DFT results

With GGA-PBEsol, we obtain for a 2-atom Nb cluster on α-cristobalite SiO2(101) with 4.9 F per nm² (unreacted with the surface) (remark: the same calculation in r2SCAN+rVV10 missed its lab check; rests on an intact structure that is metastable against reacting with the surface; the flat form isn't level) an energy of the heaped or upright form less the flat-lying form of 0.98 eV.